Calculated properties

| Crystal | Case | Method | Remark | Total electron ionization (EI) cross-section maximum [Å²] | Electron energy at the peak of the ionisation cross section [eV] |
|---|---|---|---|---|---|
| gaseous Ru(CO)2(N2) | name: dicarbonyl(dinitrogen)ruthenium | binary-encounter-Bethe (BEB) theory on G0W0 levels//ωB97X-D3(BJ) | not checked against measurements | 16.3 | 82 |